DFT results

Within PET-OMat-S (machine-learned potential), TaZrCo4Mo2 intermetallic (space group P-4m2) is found to have a bulk modulus of 174 GPa.
HgMg3S3Te (space group R3m) (on the lattice of HgCd3S3Te) was studied in GGA-PBEsol, where its bulk modulus equals 39 GPa.